Simulation summary

With DFT (PBEsol), we obtain for orthorhombic In<sub>3</sub>Au<sub>2</sub>Sb<sub>2</sub> (Fmm2) a formation energy from the elements of 0.00 eV atom⁻¹.